Calculated properties

[PET-MAD-S 1.6 (machine-learned potential)] Ba8Sb3P in Amm2 (remark: doubtful: the cell and its end members may not have kept one structure): mixing energy relative to Ba2Sb and Ba2P in the I4/mmm structure = 14.32 meV/atom